When Sn$_4$Ag$_3$Au in P2/m, no. 10 is calculated with DFT-PBEsol, the mean distance d$_{avg}$ of the 8 nearest atoms from the Ag site is 2.834 Å. We ran PBE+D3(BJ) on Al$_2$LuLaO$_6$ in P$\bar{3}$m1, no. 164 (+2.25% biaxial strain in the (11-20) plane, other dimensions held) and found that its computed minimum direct energy gap is 3.503 eV. When NiRuGe$_4$ in R$\bar{3}$m, no. 166 (+2% uniaxial strain along [11-20], other dimensions held) is calculated with DFT-PBE, the electronic DOS in a window of about ±0.2 eV centered on the Fermi energy is 0.498 states/eV per atom, the total energy per atom referenced to zero strain is 2.826 meV per atom and the longitudinal stress in uniaxial tension (+) or compression (−) is 2.527 GPa. We ran rSCAN on Ba$_2$HfMnO$_6$ in P4/mmm (remark: not the ground state; doubtful: it includes the strain energy of another functional's geometry) and found that its E$_{form}$ is -3.02 eV atom⁻¹. We ran PBE0@PBE on In2AlP3 in I-4m2 (on the lattice of In2AlAs3) and found that its computed minimum direct energy gap is 1.750 eV. We ran DFT-PBE on NbVC$_2$ in P4/mmm, no. 123 and found that its mass per unit volume is 6.787 g/cm3 and its average nearest-neighbour interatomic distance is 2.167 Å. We ran SevenNet-0 (machine-learned potential) on hexagonal indium mononitride (+0.8% uniaxial strain along [0001]) and found that its total energy per atom referenced to zero strain is 0.487 meV per atom and its longitudinal stress in uniaxial tension (+) or compression (−) is 1.221 GPa. When a sheet of Bi3AsSe6 (+2.4% uniaxial strain along a shortest lattice vector) is calculated with PET-MAD-S 1.6 (machine-learned potential), the total energy per atom referenced to zero strain is 2.633 meV per atom and the 2D uniaxial stress σ (positive in tension) is 1.224 N/m. We ran DFT-PBE on HgTe in P3221 and found that its average nearest-neighbour interatomic distance is 2.751 Å, its lattice parameter along the a axis is 4.725 Å, its unit cell dimension c is 10.39 Å and its mean distance d$_{avg}$ of the 2 nearest atoms from the Te site is 2.751 Å. When MgLiF$_3$ in Pm$\bar{3}$m, no. 221 is calculated with HSE06@PBE, the computed minimum direct energy gap is 5.925 eV. We ran DFT-PBE on Na2Mn2PAs in P4mm (no spin) and found that its electronic DOS in a window of about ±0.4 eV centered on the Fermi energy is 0.935 states/eV per atom. When anatase-type zirconium oxide is calculated with DFT-PBE, the Hill shear modulus is 39.53 GPa, the Hill-averaged Young's modulus is 110.2 GPa, the elastic modulus C$_{11}$ is 309.0 GPa, the elastic modulus C$_{12}$ is 104.4 GPa and the elastic modulus C$_{13}$ is 134.3 GPa. As measured, ZrO2 (monoclinic, P21/c) has a shear modulus of 97 GPa (polycrystal, extrapolated to zero porosity). As measured, ZrO2 (phase not stated) has a Young's modulus of 200 GPa.